First-principles data

Within DFT-PBEsol, the (001) surface of cotunnite PbCl2 in Pnma (14.9 Å film) is found to have an ionization energy of 7.02 eV. Within TASK, a sheet of Pd2Se3 in Cmcm (2 layers) is found to have an ionization energy of 4.82 eV. Within DFT-PBEsol, the (100) surface of RbLiWO4 in I-4 (5.8 Å film) is found to have an ionization energy of 6.55 eV. Within HSEsol, a (100)-oriented surface of InAl4PSb4 in I-4, No. 82 (14.4 Å film) is found to have an ionization energy of 5.30 eV. Within DFT (LDA), a (100)-oriented surface of AgAlO2 in Pna2_1, No. 33 (5.3 Å film) is found to have an ionization energy of 5.70 eV. Within DFT (r2SCAN), a (010)-oriented surface of GaAlNSb in Cc, No. 9 (3.7 Å film) is found to have an ionization energy of 5.40 eV. A (100)-oriented surface of Ga5PAs2Sb2 in I-4m2, No. 119 (4.1 Å film) was studied in DFT-PBEsol, where its ionization energy equals 4.83 eV. A (010)-oriented surface of Cs2BeO2 in C2/m, No. 12 (8.8 Å film) was studied in DFT (r2SCAN), where its ionization energy equals 3.13 eV.